DFT results

Compound	System	Method	Remark	Shortest intracluster Mn–Mn distance [angstrom]	d_min(N_surf) [angstrom]	Overall charge state of the cluster from Bader charge analysis [e]	net spin magnetisation of the cluster by Hirshfeld partitioning [Bohr magnetons]	Cluster–support adhesion energy, E_adh (gas-phase cluster fixed in the adsorbed geometry as reference, positive for binding) [eV]
adsorbed manganese cluster of 4 atoms on clean GaN(10-10)	lowest flat-lying form	r²SCAN+rVV10	the flat form isn't level	2.60	1.93	1.90	0.1	8.32